Computed values

With GGA-PBEsol, we obtain for Sc$_{2}$SnSb (space group Cmcm) a frequency of the lowest Γ-point optical mode (negative values denote imaginary frequencies) of 37.24 cm⁻¹.
Calculations on Ni$_{2}$AgCuIn$_{2}$ (space group P3m1) with MACE-MPA-0 (machine-learned potential) yield a frequency of the lowest Γ-point optical mode (negative values denote imaginary frequencies) of 74.50 cm⁻¹.